DFT results

a free-standing (100) film of 3 cation layers cut from body-centred tetragonal (P42/mnm) GaN, indexed on a 5.5 × 5.5 × 3.2 Å cell, bare
functional: one-shot HSE06 on r2SCAN+rVV10 orbitals and geometries
remark: not checked against measurements; the k-mesh can miss a band edge
average bulk-based EA of the two surfaces: 3.29 eV

gas-phase reaction HfCl3(NEt2) → HfHCl3 + EtN=CHMe
functional: PBE0-D3(BJ)
absolute value of the TS imaginary frequency: 229 cm-1
breaking C-H bond length in the transition state: 1.859 Å
breaking Hf-N bond length in the transition state: 2.259 Å
forming Hf-H bond length in the transition state: 1.881 Å

the reaction BH2N(C(CH3)(NCH3))(CH3)* → Me-amd* + BH2* on Ru(10-15), Me-amd: N,N'-dimethylacetamidinate
functional: r2SCAN+rVV10//rev-vdW-DF2
remark: the same calculation in rev-vdW-DF2 missed its lab check
activation energy from the adsorbed reactant: 0.80 eV
apparent activation energy relative to the gas-phase reactant: -3.31 eV

molybdenum arsenide (Mo5As4) (I4/m, #87), structure optimized with r2SCAN
functional: HSE06 + Boltzmann transport with a constant relaxation time
remark: the same calculation in r2SCAN missed its lab check on Hall coefficients for a constant mean free path; a component's sign depends on the scattering that is assumed; so anisotropic that a polycrystal's value can lie far from the mean
ordinary Hall coefficient for B ∥ a and ωcτ ≪ 1 at 295 K (RH < 0 for electrons): -4.22 ×10⁻¹⁰ m³/C
low-field ordinary Hall coeff. (295 K, B ∥ c, n-type negative): 0.431 ×10⁻¹⁰ m³/C
295 K ordinary Hall coeff. (low field, avg. over directions, − for electrons, + for holes): -2.67 ×10⁻¹⁰ m³/C

glassy Ga2O3, H atom (neighbours Ga at 1.62 Å (which has 4 O), Ga at 1.83 Å (4 O); nearest O at 2.58 and 2.58 Å) at an O vacancy holding two H (charge 0; as two H on metals; the missing O was bonded to 3 Ga; nearest metals Ga at 1.8 Å, Ga at 1.8 Å, Ga at 2.5 Å, Ga at 3.1 Å and Ga at 3.5 Å)
functional: r2SCAN
remark: such values missed their lab check, which had only other elements; a learned potential made the glass
C_Q(²H): 0.087 MHz
EFG asymmetry parameter η: 0.14

dissociation of adsorbed CH2NH into adsorbed CHNH and adsorbed H on the Si-terminated (021) surface of C49-TiSi2 (indexed with a < c < b)
functional: r2SCAN+rVV10//rev-vdW-DF2
remark: the same calculation in rev-vdW-DF2 missed its lab check; the surface itself rearranges
activation energy from the adsorbed reactant: 0.87 eV

the reaction Ti(C2H5)Cl3* → TiCl3* + C2H5* on Al-terminated Al3Ti(110)
functional: RPBE//rev-vdW-DF2
remark: this method puts whole depositions too far uphill
reaction energy with each species adsorbed separately: 0.04 eV

amorphous mixed oxide of indium, gallium and zinc in the atomic proportions 3:1:1, Zn atom (bonded to 4 O and 1 H; to 4 O without the defect; 1.85 Å from the defect) at interstitial H (charge -1; as H on metal; nearest metals In at 1.8 Å, Zn at 1.9 Å, Ga at 2.7 Å, In at 2.9 Å and In at 3.3 Å)
functional: r2SCAN
remark: not checked against measurements; a learned potential made the glass; usually not the lowest form at this charge; without the cell's charged background, about 0.2 eV higher per unit of positive charge; with the core hole its sign may differ
Zn 1s binding energy shift without final-state effects, relative to the Zn average in the defect-free film: -0.03 eV
ΔEB(Zn 1s, initial state) with respect to the same site in the defect-free cell: -0.05 eV

hydroxylated m-HfO2(-111) with 2.3 terminal and 2.3 bridging OH groups per nm², band of the Hf-O stretch of OH bonded to Hf (one mode per cell) at the reacting site before the step O-H* + Hf(OMe)4 → O-Hf(OMe)3* + MeOH, A_cell = 1.3 nm²
functional: rev-vdW-DF2
remark: not checked against measurements; less sure, as it couples to atoms that were held
surface-normal component of the infrared intensity per cell: 25 km/mol

Sn-adatom defect on free-standing monolayer SnS in the puckered phase
functional: dielectric-dependent range-separated hybrid r2SCAN
most positive thermodynamically stable charge: 2 e
lower end of the range of stable charges: -2 e

amorphous Al2O3 surface with an OH density of 7.2 nm⁻², reaction SiMe2(nOct)(NMe2) → SiMe2(nOct)* + NMe2* (SiMe2(nOct)(NMe2) = (dimethylamino)dimethyl(octyl)silane), slab cell with a surface area of 2.22 nm²
functional: r2SCAN+rVV10
remark: one patch of a glass that a learned potential made; the slab has a lower form
dTS(Si–O) of the bond formed in the reaction: 1.90 Å
dTS(N–Al) of the bond formed in the reaction: 1.88 Å
Si–N separation at the saddle point for the bond that breaks: 2.22 Å
lower limit on the imaginary-mode wavenumber at the TS: 108 cm-1

regular Si-O bond near the interface of SiO2 on Si(001), 0.7 Å into the amorphous SiO2 from interface 1, total charge 0, reaction: among the atoms of Si-O + H2O, a step that breaks O-H and forms Si-O and O-H
functional: HSE06
remark: one path at one site in one model; the reactants have a lower arrangement; not checked against measurements
reaction energy, ΔE: 0.73 eV